Calculated properties

Formula & Method & Remark & Result \\
\hline
chalcopyrite MgGeAs$_{2}$(110) on a tetragonal GeO$_{2}$(100) substrate & r2SCAN+rVV10 & - & ideal work of separation 0.965 J/m²; minimum distance across the interface d$_{min}$ 1.90 Å; interfacial dipole energy -1.36 eV \\
hexagonal Mg(10$\bar{1}$1) on a cubic CaO(100) substrate & r2SCAN+rVV10 & this method failed a lab check: work of separation & ideal work of separation 0.575 J/m² \\
monoclinic Nb$_{2}$O$_{5}$(111) on a rhombohedral BaNiF$_{6}$(10$\bar{1}$0) substrate & r2SCAN+rVV10 & - & ideal work of separation 0.636 J/m²; minimum distance across the interface d$_{min}$ 2.25 Å; interfacial dipole energy 0.232 eV \\
tetragonal TeO$_{2}$(101) on a tetragonal PrOBr(001) substrate & r2SCAN+rVV10 & - & ideal work of separation 0.247 J/m²; minimum distance across the interface d$_{min}$ 3.24 Å; interfacial dipole energy -0.0377 eV \\
tetragonal BaWO$_{4}$(001) on an orthorhombic In$_{4}$Se$_{3}$(010) substrate & r2SCAN+rVV10 & - & ideal work of separation 0.258 J/m²; minimum distance across the interface d$_{min}$ 2.55 Å; interfacial dipole energy -0.288 eV \\
D8m W$_{5}$Si$_{3}$(100) on a wurtz-stannite AgCd$_{2}$GaS$_{4}$(100) substrate & r2SCAN+rVV10 & this method failed a lab check: work of separation & ideal work of separation 1.70 J/m² \\
cubic BaS(100) on an orthorhombic Pb$_{3}$O$_{4}$(100) substrate & r2SCAN+rVV10 & - & ideal work of separation 0.587 J/m²; minimum distance across the interface d$_{min}$ 2.61 Å; interfacial dipole energy -0.178 eV \\
cubic KCl(100) on a tetragonal GeO$_{2}$(100) substrate & r2SCAN+rVV10 & - & ideal work of separation 0.341 J/m²; minimum distance across the interface d$_{min}$ 2.69 Å; interfacial dipole energy -0.632 eV \\
trigonal CaZn$_{2}$As$_{2}$(0001) on a PuBr3-type DyCl$_{3}$(001) substrate & r2SCAN+rVV10 & - & ideal work of separation 0.235 J/m²; minimum distance across the interface d$_{min}$ 2.74 Å; interfacial dipole energy 0.397 eV \\
zinc-blende BN(110) on a cubic GaN(110) substrate & r2SCAN+rVV10 & - & ideal work of separation 1.13 J/m²; minimum distance across the interface d$_{min}$ 1.45 Å; interfacial dipole energy 2.05 eV \\
monoclinic Ni$_{3}$Sn$_{4}$(001) on a cubic InSb(110) substrate & r2SCAN+rVV10 & this method failed a lab check: work of separation & ideal work of separation 1.03 J/m² \\
triclinic In$_{4}$Sn$_{3}$O$_{12}$(001) on a rhombohedral Al$_{2}$O$_{3}$(0001) substrate & r2SCAN+rVV10 & - & ideal work of separation 1.86 J/m²; minimum distance across the interface d$_{min}$ 1.77 Å; interfacial dipole energy 0.421 eV \\